First-principles data

Formula & Symmetry & Theory & Remark & E$_{f}$ [eV per atom] \\
\hline
B$_{2}$CNiRhY & I$\bar{4}$m2, tetragonal & HSE06 hybrid DFT & doubtful: it includes the strain energy of another functional's geometry & -0.69 \\
Al$_{2}$RhRu$_{2}$Ti & Cmmm, orthorhombic & HSE06 hybrid DFT & - & -1.10 \\
GeSSc$_{2}$ & R$\bar{3}$m, rhombohedral & PET-OMAD-S (machine-learned potential) & - & -1.44 \\
KScIn2Br6 & R3 & HSE06 hybrid DFT & - & -1.49 \\
zinc thioaluminate & R$\bar{3}$m, rhombohedral & DFT-LDA & - & -1.07 \\
Ag$_{3}$SSe$_{3}$Ta & R3m, rhombohedral & TM & doubtful: it includes the strain energy of another functional's geometry & -0.33 \\
ZrMoPt4 & Pmmm & optB86b-vdW & doubtful: it includes the strain energy of another functional's geometry & -0.67 \\
Ca2AuGa3 & Cm & PET-OMat-S (machine-learned potential) & - & -0.63 \\
Hf2Co3Al & R-3m & PET-OMat-S (machine-learned potential) & - & -0.48 \\
LaNi$_{4}$Zn & Cmmm, orthorhombic & DFT-LDA & - & -0.36 \\
Ge$_{2}$La$_{2}$ScZr & Immm, orthorhombic & PET-OMat-S (machine-learned potential) & - & -0.66 \\
Al$_{3}$GaS$_{2}$Se$_{4}$ & Cm, monoclinic & vdW-DF3-opt2 & doubtful: it includes the strain energy of another functional's geometry & -0.85 \\